When BaNi2P2 (I4/mmm) (+1.2% biaxial strain in the (001) plane) is calculated with HSE12, the atomic volume is 18.8 Å^3/atom.
When AgCu$_6$In (P-6m2) is calculated with DFT-PBEsol, the B$_0$ is 140 GPa.
We ran PET-OMAD-S (machine-learned potential) on Sc2InAlN4 (Cmmm) and found that its B$_0$ is 203 GPa.
We ran Hartree-Fock on Cd$_2$SrWO$_6$ (C2/m) and found that its calculated minimum direct energy gap is 11.98 eV.
We ran DFT-HSE06 on TaTiNbAu (P4mm) (constrained to the HfTiNbAu lattice) and found that its DOS near E$_F$ (about ±0.2 eV) is 0.742 states/eV per atom and its average v$_F$ is 4.006 10⁵ m/s.
We ran r2SCAN+D3(BJ)-ATM on aluminum orthovanadate (Fd-3m) and found that its formation energy from the elements is -2.70 eV atom⁻¹.
When BaRhAs$_2$ (R-3m) is calculated with SevenNet-0 (machine-learned potential) (remark: doubtful: it relaxed to a cell whose proportions differ from the given one's by over 8%), the lowest ω$_{opt}$(Γ) (< 0 if imaginary) is 56.24 cm-1.
When AuCuGa2O4 (P-6m2) is calculated with DFT-r2SCAN (remark: without LO-TO splitting), the highest phonon wavenumber at q = 0 (without LO–TO splitting) is 743 cm-1.
We ran SCAN+rVV10 on CsNaCdSe$_2$ (I-4m2) and found that its harmonic mean of the directional hole effective masses is 0.596 mₑ.
We ran RS-DDH on 3R-MoS2 (R3m) (+2.4% shear strain between [1-100] and [0001]) and found that its calculated E$_g$ is 1.44 eV.
When Al1 O3 Ti1 (R-3, no. 148) ((0001) biaxial strain, ε = +1%) is calculated with PBEsol+DMFT, the largest paramagnetic-state d-shell local moment at long times is 0.653 μ_B, the largest unscreened (instantaneous) d-shell local moment is 1.357 μ_B and the quasiparticle mass renormalisation is 2.275.
When YPdP (P6$_3$/mmc) is calculated with DFT-HSE06, the atomic volume is 18.6 Å^3/atom.